[a dielectric-dependent hybrid + spin-orbit coupling] PbHfO3/PbHfxTi1−xO3 (x = 0.25) interface on KTaO3(001) (remark: this method failed a lab check: barrier for electrons): electron barrier from the first layer into the second = -0.409 eV
[HSE06 + spin-orbit coupling] ZnxMg1−xS (x = 0.375)/ZnS1−xTex (x = 0.3125) interface on ZnS0.6875Te0.3125(001): electron barrier from the first layer into the second = -0.274 eV, hole barrier from the first layer into the second = -1.59 eV, theoretical first layer's gap = 3.92 eV, theoretical second layer's gap = 2.06 eV
[HSE06 + spin-orbit coupling] AlxGa1−xAs (x = 0.4375)/Zn0.6875Mg0.3125S0.5625Se0.4375 interface on Ge(110) (remark: this method failed a lab check: barrier for electrons): electron barrier from the first layer into the second = -0.344 eV
[HSE06 + spin-orbit coupling] AlxGa1−xP (x = 0.125)/In0.375Al0.3125Ga0.3125P interface on Al0.25Ga0.75P(110): electron barrier from the first layer into the second = -0.494 eV, hole barrier from the first layer into the second = -0.111 eV, theoretical first layer's gap = 2.24 eV, theoretical second layer's gap = 1.63 eV
[HSE06 + spin-orbit coupling] Si1−xGex (x = 0.15625)/Si1−xGex (x = 0.09375) interface on Si0.90625Ge0.09375(001): electron barrier from the first layer into the second = -0.0283 eV, hole barrier from the first layer into the second = 0.0623 eV, theoretical first layer's gap = 1.05 eV, theoretical second layer's gap = 1.08 eV
[HSE06 + spin-orbit coupling] InxGa1−xAs (x = 0.5)/GaAs1−xSbx (x = 0.4375) interface on InP(001): electron barrier from the first layer into the second = 0.383 eV, hole barrier from the first layer into the second = -0.344 eV, theoretical first layer's gap = 0.652 eV, theoretical second layer's gap = 0.690 eV
[HSE06 + spin-orbit coupling] GaAs1−xPx (x = 0.125)/GaAs1−xPx (x = 0.25) interface on AlAs(001): electron barrier from the first layer into the second = 0.0679 eV, hole barrier from the first layer into the second = 0.0348 eV, theoretical first layer's gap = 1.37 eV, theoretical second layer's gap = 1.47 eV
[HSE06 + spin-orbit coupling] Al0.5Ga0.5As0.25Sb0.75/AlAs1−xSbx (x = 0.9375) interface on GaSb(001): electron barrier from the first layer into the second = 0.229 eV, hole barrier from the first layer into the second = 0.196 eV, theoretical first layer's gap = 1.08 eV, theoretical second layer's gap = 1.50 eV
[HSE06 + spin-orbit coupling] MgS/CdS interface on Cd0.5Mg0.5S(001): electron barrier from the first layer into the second = -1.46 eV, hole barrier from the first layer into the second = -0.866 eV, theoretical first layer's gap = 4.41 eV, theoretical second layer's gap = 2.08 eV
[HSE06 + spin-orbit coupling] In0.8125Ga0.1875As0.8125Sb0.1875/In0.6875Al0.3125As on In0.625Al0.375As(001): electron barrier from the first layer into the second = 0.366 eV, hole barrier from the first layer into the second = 0.425 eV, theoretical first layer's gap = 0.198 eV, theoretical second layer's gap = 0.990 eV
[HSE06 + spin-orbit coupling] AlxGa1−xN (x = 0.4375)/InxAl1−xN (x = 0.125) interface on In0.125Al0.875N(0001): electron barrier from the first layer into the second = 0.108 eV, theoretical first layer's gap = 4.14 eV, theoretical second layer's gap = 4.40 eV
[HSE06 + spin-orbit coupling] CdSe0.0625Te0.9375/CdS0.125Te0.875 on CdTe(001): electron barrier from the first layer into the second = -0.104 eV, hole barrier from the first layer into the second = 0.00432 eV, theoretical first layer's gap = 1.20 eV, theoretical second layer's gap = 1.10 eV